harmonic transition-state theory on optB88-vdW//rev-vdW-DF2 predicts that the reaction cyclo[CH2CH2CH2CHCH2CH2CHCH]* → cod* + H* on Pt(111) (cod: 1,5-cyclooctadiene) (remark: the same calculation in rev-vdW-DF2 missed its lab check on barriers) has a base-10 logarithm of the forward reaction rate constant in s⁻¹ at 200 °C of 5.2, a base-10 logarithm of the forward reaction rate constant in s⁻¹ at 300 °C of 6.7, a base-10 logarithm of the forward reaction rate constant in s⁻¹ at 400 °C of 7.8 and a log10 of the site-normalized backward rate constant in s⁻¹ at unit coverages, 300 °C of 6.2.